DFT results

We ran PBEsol on the La_Hf substitutional defect in the TiN(001)/m-HfO2(010)/TiN(001) heterostructure with 7.5 O/nm² in excess (in monoclinic HfO2, 3.0 Å from the outermost electrode layer at interface 1, site with 7 O nearest neighbours, areal density 9.4×10¹³ cm⁻²) (remark: one site in one model; includes another atom's leaving its site; includes a wider rearrangement of the stack; not checked against measurements) and found that its defect formation energy at the Fermi energy of the electrode relative to double-hcp lanthanum and hcp hafnium is 1.59 eV.